Crystal & Symmetry & Case & Functional & Remark & Result \\
\hline
OH-terminated amorphous SiO$_{2}$ (4.1 OH nm⁻²) & - & reaction O-H* + Mo(cht)(CO)3 → O-Mo(CO)3(cht·H)* (Mo(cht)(CO)3 = tricarbonyl(cycloheptatriene)molybdenum) at a full inhibitor layer of butylphosphonic acid (bound by BuPO3H2 + OH* → PC4H10O3* + H2O; 3.4 per nm²), supercell area of 1.45 nm² & optB88-vdW//r²SCAN+rVV10 & not checked against measurements; one patch of a glass that a learned potential made; the slab has a lower form & ΔE$_{r}$ for forming the adsorbed products from the non-interacting reactants 0.84 eV \\
process TiF$_{4}$(NH$_{3}$)(g) + e⁻ → TiF$_{3}$(NH$_{3}$)(g) + F⁺(g) + 2e⁻ & - & - & ωB97M-V//ωB97X-D3(BJ) & not checked against measurements & 0 K thermochemical limit for the reaction 22.73 eV \\
N in place of one Si atom in the top plane of the Si-terminated MnP-type RhSi(011) surface & - & axes b < a < c, N relaxes off the site & RPBE on rescaled rev-vdW-DF2 geometries & the same calculation in rev-vdW-DF2 missed its lab check on pure metals; metastable, as the impurity lies lower away from the site & formation energy of substitutional N at the Si site relative to NH$_{3}$(g) − 3/2 H$_{2}$(g) and Si(s) 3.88 eV; segregation energy E$_{seg}$ with respect to the same type of site at a depth of 4.2 Å (negative if this site is favoured) -1.04 eV \\
reaction Rh(CH3CH(CH2)CH3)F* → Rh(CH3CH(CH2)CH3)* + F* on Al/Rh-terminated RhAl(110) & - & - & optB88-vdW//rev-vdW-DF2 & this method puts whole depositions too far uphill & energy of reaction with all species adsorbed separately -0.34 eV \\
In-doped Si$_{3}$Ge (P-4m2, 6.25% of Ge sites substituted, 7.5×10²⁰ cm⁻³) & - & periodically doped ordered alloy, neutral impurities, r2SCAN cell parameters from before doping, excluding SOC & r2SCAN & not checked against measurements & impurity potential seen by holes 0.32 eV from E$_{V}$ at a crystal momentum transfer of 0.57 Å⁻¹ (rms matrix element × V$_{cell}$) 140 eV Å³ \\
gas-phase electron-impact dissociative ionization e + RuI(CO)$_{3}$ → Ru(CO)$_{3}$⁺ + I + 2e & - & - & r²SCAN-D4//ωB97X-D3(BJ) & not checked against measurements & 0 K thermochemical limit for the reaction 10.16 eV \\
gaseous Ta(O)H(OiPr)2 & - & name: hydridodiisopropoxooxotantalum & binary-encounter-Bethe (BEB) theory on Hartree-Fock orbitals with an ωB97M-V threshold & not checked against measurements; Hartree-Fock's electronic state may differ from DFT's & peak value of the total electron ionisation cross-section Q$_{ion}$ 23.7 Å²; electron energy at which the ionization cross section peaks 83 eV \\
a-InGaZnO (In:Ga:Zn = 2:3:1) & - & O atom (bonded to 1 Ga and 3 Zn; 3.26 Å from the defect) at an O vacancy (charge +2; the missing O was bonded to 1 In, 2 Ga and 1 Zn; nearest metals Ga at 1.9 Å, Ga at 2.2 Å, Zn at 2.3 Å, In at 2.7 Å and Ga at 3.0 Å) & r2SCAN & not checked against measurements; a learned potential made the glass; without the cell's charged background, about 0.2 eV higher per unit of positive charge; with the core hole its sign may differ & O 1s binding energy shift in the initial-state approximation, relative to the O mean in the pristine film 0.60 eV; O 1s binding energy shift without final-state effects, relative to the same atom in the absence of the defect -0.02 eV \\
bare (0001) face of ruthenium & - & reaction RuO4 → RuO3* + O* at a full inhibitor layer of butyl(dimethylamino)dimethylsilane (bound by SiMe2(nBu)(NMe2) → SiC8H20N* + ½ H2; 1.9 per nm²), supercell area of 1.57 nm² & r²SCAN+rVV10 & not checked against measurements; the inhibitors move aside, over an unknown barrier & ΔE$_{r}$ for forming the adsorbed products from the non-interacting reactants -4.97 eV \\
β-Si$_{3}$N$_{4}$(0001) with surface group densities of 6.0 nm⁻² (OH) and 6.0 nm⁻² (NH) & - & reaction O-H* + HfCl4 → O-HfCl3* + HCl at a full inhibitor layer of (dimethylamino)trimethylsilane (bound by SiMe3(NMe2) + H* → SiC3H9* + C2H7N; 2.0 per nm²), less one molecule per cell,, supercell area of 1.50 nm² & ωB97M-V//r²SCAN+rVV10 & not checked against measurements; the slab has a lower form & reaction energy from the separated reactants to the separated products -0.34 eV \\
wurtzite ZnO & - & missing Zn atom next to Ga incorporated on the Zn sublattice (VZn–GaZn), charge 0, spin 1/2, about C1 symmetry, nucleus: Zn with 4 O at 1.94 to 2.00 Å, 2.0 Å from the atom with the most spin & PBEsol on HSE06 geometries & the isotropic part lacks core polarization & a$_{iso}$(⁶⁷Zn) -13.5 MHz; axial hyperfine parameter b(⁶⁷Zn) (where A∥ = a + 2b) -2.01 MHz \\
amorphous InGaZnO4 & - & O atom (bonded to 2 In and 2 Zn; 2.92 Å from the defect) at an O vacancy (charge +2; the missing O was bonded to 2 In, 1 Ga and 1 Zn; nearest metals In at 2.3 Å, Zn at 2.4 Å, In at 2.5 Å, Ga at 2.8 Å and Zn at 3.3 Å) & HSE06 on r²SCAN geometries & such values missed their lab check; a learned potential made the glass & electric quadrupole coupling constant C_Q of the O-17 nucleus 2.78 MHz \\
Si$_{3}$Ge in the P-4m2 structure with 0.694% substitution of Si by P (dopant density 2.5×10²⁰ cm⁻³) & - & ordered alloy, periodic array of neutral dopants, site beside 4 Si, at the undoped r2SCAN lattice, a competing form, moved to the site beside 2 Si and 2 Ge, site symmetry mm2 & r2SCAN & not checked against measurements & energy above the ground-state defect configuration with -42m site symmetry 0.020 eV; mean bond distance between the phosphorus atom and its first neighbours 2.380 Å; shortest bond length around P 2.344 Å; longest first-neighbour distance around the phosphorus atom 2.416 Å; P off-center displacement 0.00 Å \\
uncovered W(100) substrate & - & one impact of a neutral 8 eV He atom, normal incidence, impact parameters 1.36 Å to top-layer W and 1.23 Å to W at depth 1.5 Å, slab at 0 K, depth measured from the topmost host atom, positive inward & r²SCAN molecular dynamics & one trajectory, not a mean & E$_{kin}$ of the slab at 25.4 fs 0.23 eV; E$_{kin}$ of the slab at 31 fs 0.59 eV; E$_{kin}$ of the slab at 38.9 fs 0.90 eV; E$_{kin}$ of the slab at 46.7 fs 0.85 eV; E$_{kin}$ of the slab at 50.3 fs 0.77 eV; E$_{kin}$ of the slab at 57.5 fs 0.61 eV \\
NiSi & Pnma & Ru on Si's site & r2SCAN & - & net Bader charge of ruthenium -0.28 e; atomic magnetic moment of ruthenium 0.0 μB; relaxation volume ΔV$_{rel}$ 1.6 Å³; minimum Ru-Ni distance 2.42 Å; minimum Ru-Si distance 2.49 Å \\
gas-phase electron-impact dissociative ionization GaBr$_{3}$(CO) + e⁻ → CO⁺ + GaBr$_{3}$ + 2e⁻ & - & - & ωB97M-V//ωB97X-D3(BJ) & not checked against measurements & 0 K thermochemical limit for the reaction 14.46 eV \\